compound & case & functional & remark & ε(+6/+5) − E$_{VBM}$ (monolayer MoS$_2$) [eV] \\
\hline
S on O's site near the interface of amorphous HfO2 on monolayer MoS2 & 1.4 Å into the amorphous HfO2 from interface 2, at a site bonded to 3 Hf & TASK & one site in one model; a metastable level in HSE06; the glass itself may hold the carrier; includes a wider rearrangement of the stack; not converged with the cell's size; an unsure charge correction; the same calculation in HSE06 missed its lab check & 0.28 \\